Calculated properties

## clean anatase TiO₂(101) surface, ordered monolayer of the sulfonic acid C10H5F17O3S (R-SO3H → RSO3* + H*, R = 1H,1H,2H,2H-perfluorodecyl, H* on a surface anion), 2.58 molecules/nm², 1 per cell
rev-vdW-DF2 results
remark: this kind of calculation missed its lab check
monolayer thickness (top atom of the uncoated surface to top atom of the molecules, excluding H): 11.3 Å

## hydrogen-covered Si(001) with a (2×1) reconstruction, reaction GeH3SiH3(g) + H* → SiH3* + GeH4(g) (exchange with a surface group; the molecule's Si atom gives one of its own H atoms to the leaving group, and takes the surface's) at a surface Si atom, in-plane supercell area of 2.36 nm²
r2SCAN+rVV10 results
remark: so low a frequency is only rough
lower bound for the imaginary frequency ν‡ at the saddle point: 95 cm-1

## low-density a-InGaZnO₄ (ρ = 5.24 g/cm³), Ga atom (bonded to 4 O; 3.85 Å from the defect) at an O vacancy with one H 2.3 Å away (charge +1; as H on metal; the missing O was bonded to 1 In, 1 Ga and 1 Zn; the metals nearest to the vacant site are In at 2.1 Å, Zn at 2.4 Å, Ga at 3.3 Å, In at 3.5 Å and Zn at 3.7 Å)
DFT (r2SCAN) results
remark: such values missed their lab check; a learned potential made the glass; includes a lasting rearrangement of the glass
C_Q (e²qQ/h) of ⁷¹Ga: -17.4 MHz
η (EFG): 0.79

## α-cristobalite SiO₂(101) surface with 4.9 single silanol groups per nm², surface O atom (bonded to Si, and to Al of the adsorbate; 0.3 Å below the adsorbate-free surface's top heavy atom) beside the adsorbed product of the step O-AlMe2* + N2O → O-AlMe(OMe)* + N2 (earlier: AlMe3 monomer binds at O-H and loses Me as CH4), surface coverage 0.61 nm⁻²
r2SCAN ΔSCF on r2SCAN+rVV10 geometries results
remark: its lab check passed, but had no case like this; the product may have lower forms
O 1s binding energy (referenced to the vacuum level of the adsorbate-free surface, calibrated to one measured line): 536.79 eV
oxygen 1s core-electron binding energy shift (ΔCEBE) from the same level in the substrate: -1.18 eV
O 1s core-level shift excluding final-state screening, relative to the same line of the substrate: -1.12 eV
final-state component of the O 1s CLS (referenced to the substrate line): -0.06 eV

## elemental tantalum (Im-3m), Nᵢ migration, at the top of the highest barrier on the 3D diffusion pathway, 4 Ta neighboring N
DFT (r2SCAN) results
energy ħω of the lower of the two N modes transverse to the diffusion path (frozen lattice): 72 meV
higher vibrational energy ħω of N perpendicular to the migration path (host atoms fixed): 72 meV

## NH₂-, OH- and NH-terminated amorphous Si₂N₂O (1.7, 3.4 and 3.4 per nm², respectively), surface N atom (bonded to 3 H and Si; donating an H bond to Cl, donating an H bond to N; 0.5 Å below the adsorbate-free surface's top heavy atom) beside intact adsorbed BCl3, surface coverage 0.85 nm⁻²
r2SCAN ΔSCF on r2SCAN+rVV10 geometries results
remark: its lab check passed, but had no case like this; one small patch, and a learned potential made the glass; the surface is metastable, as it has a lower form; a bond of the surface opens
N 1s binding energy (referenced to the vacuum level of the adsorbate-free surface, calibrated to one measured line): 406.28 eV
nitrogen 1s core-electron binding energy shift (ΔCEBE) from the same level in the substrate: 4.08 eV
N 1s core-level shift excluding final-state screening, relative to the same line of the substrate: 3.17 eV
final-state component of the N 1s CLS (referenced to the substrate line): 0.91 eV

## a-In-Ga-O (cation ratio In:Ga = 3:1), O atom (neighbours In at 2.13 Å (which has 5 O), In at 2.17 Å (6 O), In at 2.33 Å (4 O), In at 2.33 Å (6 O); 2.11 Å from the defect) at an O vacancy holding one H (charge -1; as H on metal; the missing O was bonded to 3 In and 1 Ga; nearest metals In at 1.9 Å, In at 2.0 Å, Ga at 2.1 Å, In at 2.7 Å and Ga at 3.7 Å)
HSE06 ΔSCF on r2SCAN geometries results
remark: not checked against measurements; a learned potential made the glass; it may ionize in a larger cell; metals trap two of the electrons, and in HSE06 such forms are almost never as stable as charge +1; without the cell's charged background, about 0.2 eV higher per unit of positive charge
O 1s core-level shift (CLS) from the mean O binding energy in the pristine film: -0.28 eV

## moly disilicide, step running along the [3-31] direction on the (110) facet, C11b, (1×1), step height one layer
r2SCAN+rVV10 on rescaled PBEsol geometries results
remark: not checked against measurements; fitted to a few narrow terraces
A in the step energy per length β(w) = β_0 + A/w² (w = terrace width): 420 meV Å

## amorphous In-Ga-Zn oxide (In:Ga:Zn = 4:1:1), O atom (bonded to 4 In; 3.81 Å from the defect) (the lower in coupling of 2 such) at an O vacancy holding one H (charge -1; as H on metal; the missing O was bonded to 1 In and 2 Ga; nearest metals Ga at 1.6 Å, In at 1.7 Å, Ga at 2.1 Å, In at 3.5 Å and In at 3.6 Å)
LAK on r2SCAN geometries results
remark: such values missed their lab check; a learned potential made the glass; it may ionize in a larger cell; metals trap two of the electrons, and in HSE06 such forms are almost never as stable as charge +1
C_Q (e²qQ/h) of ¹⁷O: -1.76 MHz

## amorphous indium gallium zinc oxide with an atomic ratio of In:Ga:Zn = 1:3:2, In atom (bonded to 5 O; 2.51 Å from the defect) at an O vacancy (charge +2; the missing O was bonded to 1 In and 2 Ga; nearest metals Ga at 2.4 Å, In at 2.5 Å, Ga at 2.5 Å, Zn at 2.9 Å and Zn at 3.3 Å)
HSE06 on r2SCAN geometries results
remark: such values missed their lab check, which had only other elements; a learned potential made the glass
C_Q(¹¹⁵In): 279 MHz

## hydroxyl-covered α-Al₂O₃(0001) surface bearing 15.3 bridging OH groups nm⁻², reaction O-H* + (O)2TiCl2* → (O)3TiCl* + HCl (later ligand exchange; following O-H* + TiCl4 → O-TiCl3* + HCl and then O-H* + O-TiCl3* → (O)2TiCl2* + HCl; the grafted Ti is bonded to two O and one OH of the surface), A = 1.37 nm² per surface cell
r2SCAN+rVV10 results
remark: not checked against measurements
reaction energy to the separated products: 1.11 eV

## the gas-phase reaction Mo(MeCp)(CO)(NO) + Si(CH3)(OSiH3)3 → Mo(Si(OSiH3)3)(MeCp)(CH3)(CO)(NO), second reactant: a molecular model of a methyl; surface modeled: a low-k organosilicate
PW6B95-D3(BJ)//ωB97X-D3(BJ) results
remark: not checked against measurements; part of the path wasn't followed, so the barrier may be higher
activation enthalpy ΔH‡ at 298 K for the singlet pathway from isolated reactants: -16.9 kJ/mol

## transition state of the gas-phase ligand exchange MoO2(acac)2 + BCl3 → MoO2(acac)Cl + BCl2OC(CH3)(CHC(CH3)(O)), singlet path; acac: acetylacetonate
ωB97X-D3(BJ) results
imaginary frequency magnitude: 49 cm-1
net Hirshfeld charge on the first reactant moiety: 0.26 e

## amorphous indium gallium zinc oxide with an atomic ratio of In:Ga:Zn = 3:1:1, O atom (bonded to 3 In and 1 Zn; 3.37 Å from the defect) at interstitial H (charge +1; as a hydroxyl; nearest metals In at 2.5 Å, Ga at 2.6 Å, In at 2.7 Å, In at 2.7 Å and In at 2.7 Å)
LAK on r2SCAN geometries results
remark: such values missed their lab check; a learned potential made the glass
C_Q (e²qQ/h) of ¹⁷O: -1.15 MHz

## aqueous conversion of [Co(C3H2O4)(OH)(H2O)3] (octahedral, singlet, ligand bound by 2 carboxyl O) to [Co(C3H2O4)(OH)(H2O)4] (octahedral, singlet, ligand bound by 1 carboxyl O), balanced by liquid water; ligand, in any protonation state: malonate
PBE0-D3(BJ)/SMD//B3LYP-D4 with no outer waters results
remark: not checked against measurements
change in standard Gibbs free energy at 25 °C: 28.1 kJ/mol

## clean Al(111), band of the antisymmetric N-C stretch of CH3 bonded to N (mixed with the rock of CH3 bonded to N; the lower in wavenumber of 2 such; one mode per cell) at the reacting site after the step Hf(NMe2)4 → Hf(NMe2)3* + NMe2*, in-plane cell area of 1.1 nm²
r2SCAN+rVV10 results
remark: not checked against measurements; the product may have lower forms
surface-normal component of the infrared intensity per cell: 0.0 km/mol

## SnF4(001), reaction Sn* + F* + CF3COOH(g) → Sn(CF3COO)* + HF(g) at a top Sn atom (originally bonded to 6 F), 1.65 nm² cell
HSE06-D3(BJ)//r2SCAN+rVV10 results
remark: not checked against measurements
reaction energy of the ligand's uptake: 0.15 eV

## subsurface interstitial B under the Al/Co-terminated CoAl(110) surface, 1.5 B atoms/nm², most stable site 2.15 to 4.3 Å deep
rev-vdW-DF2 results
remark: a whole plane shifted sideways, so it may depend on the slab's size
signed vertical distance of B above the clean slab's top atoms: -3.04 Å
shortest B–Co distance: 1.92 Å
shortest B–Al distance: 1.97 Å
partial charge on B from Bader analysis: -1.08 e

## cubic gallium(III) antimonide, Si_Sb–Hᵢ center, charge 0, C3v symmetry, local vibrational mode: the 2nd highest of 4, a bend or wag of H across its bonds to Si and Ga, 2-fold degenerate
DFT (r2SCAN) results
remark: less sure, as it changed much with one k-point
proportion of the vibrational mode's kinetic energy localised on the hydrogen of the defect: 0.85
proportion of the vibrational mode's kinetic energy localised on the silicon of the defect: 0.13

## hydroxylated m-HfO₂(001) surface at a bridging OH coverage of 7.6 nm⁻², band of the bend of OH bonded to two Hf (the highest in wavenumber of 5 such; 3 modes per cell) at the reacting site before the step O-H* + HfCl4 → O-HfCl3* + HCl, in-plane cell area of 1.1 nm²
DFT-PBEsol results
remark: such values missed their lab check in r2SCAN+rVV10
intensity-weighted mean harmonic frequency: 1127 cm-1

## the second transition state in the aqueous cleavage of the Si-C bond of SiF3-CH2OH (a cluster model of a low-k film, as made or after a plasma) by F⁻, 3 further explicit waters, etchant at 1 mol/L, associative path; at this point: Si-O forms
B3LYP-D4/C-PCM results
r(Si–C_leaving): 1.905 Å
imaginary frequency magnitude: 65 cm-1
incipient Si–O bond length: 2.772 Å
angle θ between the incipient bond and the bond to the leaving group (LG): 79 degrees

## bare (110)-oriented NiAl surface, ordered monolayer of the phosphonic acid C4H11O3P (R-PO(OH)2 → RPO3* + H2, R = butyl), 3.46 molecules/nm², 2 per cell
r2SCAN+rVV10 on rev-vdW-DF2 geometries results
remark: not checked against measurements
work function of the bare surface: 4.88 eV

## Al₂O₃/4H-SiC(0001) interface, O atom (bonded to 3 Al at 1.75 to 1.94 Å; 3.4 Å from the defect's centre; 5.0 Å into the amorphous Al2O3 from the interface at the C face (000-1) of 4H-SiC) at an O vacancy (charge 0; 5.3 Å into the amorphous Al2O3 from the interface at the C face (000-1) of 4H-SiC) in a stack
HSE06 ΔSCF results
remark: atoms' shifts narrowly missed their lab check; one small model of the interface
ΔE_B(O 1s) referenced to the average line position inside the a-Al₂O₃ layer without the defect: -0.79 eV

## a single Co adatom on Ru(0001) with Pb in a quarter of its top layer
DFT-PBEsol results
remark: a lower site may have been missed; the adatom is metastable, as it's lower once it enters or rearranges the surface; the added element's arrangement is assumed
nearest-neighbor Ru distance at the lowest-energy site: 2.32 Å
height h at the preferred adsorption site, above the top atom of the clean surface: 0.71 Å
Bader charge at the lowest-energy site: 0.02 e
Hirshfeld spin moment (absolute value) of the adsorbed atom at its global-minimum adsorption site: 1.54 μ_B